Computed values

When the MgZrRh(001) surface in Pnma, No. 62 (slab thickness = 8.2 Å) is calculated with LDA (remark: doubtful: it includes the strain energy of another functional's geometry), the specific surface energy is 1.92 J/m².
When a neutral Sc-on-Zn antisite in ScPdZn4 in F-43m (24-atom cell) is calculated with r2SCAN, the average outward movement of the atoms coordinating the defect site is 0.074 angstrom and the maximum atomic displacement in the host lattice is 0.125 angstrom.